Computed values

Sc5GeS5 (C2/m), (100) face, 11.0 Å slab | r²SCAN | γ_surf 1.6 J/m²
Hf6MoAl (I4/mmm), (100) face, 9.0 Å slab | MACE-MPA-0 (machine-learned potential) | γ_surf 1.7 J/m²
ordered ScSe0.8S0.2 (Immm), (010) face, 5.3 Å slab | PET-MAD-S 1.6 (machine-learned potential) | γ_surf 0.4 J/m²
MnB (Cmcm), (001) face, 8.8 Å slab | PBEsol+SOC (remark: doubtful: it includes the strain energy of another functional's geometry) | γ_surf 3.5 J/m²
Ca2MgSbBi (Cmc21), (100) face, 9.4 Å slab | HSE06 | γ_surf 0.8 J/m²
RbLi2InCl6 (R-3), (11-20) face, 12.7 Å slab | HSEsol+SOC (remark: doubtful: it includes the strain energy of another functional's geometry) | γ_surf 0.2 J/m²
MgPd4Sn2 (R-3m), (0001) face, 14.5 Å slab | HISS (remark: doubtful: it includes the strain energy of another functional's geometry) | γ_surf 0.6 J/m²
Ni2AgCuIn8 (P422), (110) surface, 13.9 Å film | r²SCAN | γ_surf 0.6 J/m²
AgCu9 (C2/m), (100) face, 4.0 Å slab | r2SCAN+D4 (remark: doubtful: it includes the strain energy of another functional's geometry) | γ_surf 2.1 J/m²
CuSn2As3 (Cc), (010) face, 18.7 Å slab | r²SCAN | γ_surf 0.7 J/m²
RuPtAl4 (R-3m), (11-20) face, 6.2 Å slab | r²SCAN | γ_surf 1.5 J/m²
pyroxene-type BiGaO3, (001) face, 5.0 Å slab | r2SCAN+SOC (remark: doubtful: it includes the strain energy of another functional's geometry) | γ_surf 1.0 J/m²
SrCu3Ge2 (C2/m), (100) surface, 7.1 Å film | HSE06 (remark: doubtful: it includes the strain energy of another functional's geometry) | γ_surf 1.0 J/m²
Rb5H3Cl2 (C2/m), (100) face, 18.7 Å slab | r²SCAN | γ_surf 0.3 J/m²
ZrNbCGe (P-3m1), (11-20) surface, 8.1 Å film | PET-OMat-S (machine-learned potential) | γ_surf 2.0 J/m²
Mg3Pd (P63/mmc), (11-20) face, 6.9 Å slab | SevenNet-0 (machine-learned potential) | γ_surf 0.7 J/m²
La2Sc (R32), (10-10) face, 7.1 Å slab | BEEF-vdW (remark: doubtful: it includes the strain energy of another functional's geometry) | γ_surf 0.9 J/m²
Mg2TaN3 (Cmc21), (100) face, 15.2 Å slab | SevenNet-l3i5 (machine-learned potential) | γ_surf 1.1 J/m²
MoRhP (Pnma), (010) face, 7.8 Å slab | SevenNet-0 (machine-learned potential) | γ_surf 1.3 J/m²
ordered CuIn0.5Ga0.5SeTe (C2), (100) face, 5.9 Å slab | PBEsol+D3 (remark: doubtful: it includes the strain energy of another functional's geometry) | γ_surf 0.7 J/m²
Mn3Ni (I4/mmm), (100) face, 3.5 Å slab | PBEsol | γ_surf 3.1 J/m²
Ag4ZnIn2 (C2/m), (100) face, 17.4 Å slab | r2SCAN+D3(BJ)-ATM | γ_surf 0.9 J/m²
ScAu5 (P-62m), (10-10) face, 4.3 Å slab | PBEsol | γ_surf 1.3 J/m²
Ca2YAu2AgIn3 (Amm2), (010) face, 6.8 Å slab | r²SCAN | γ_surf 1.0 J/m²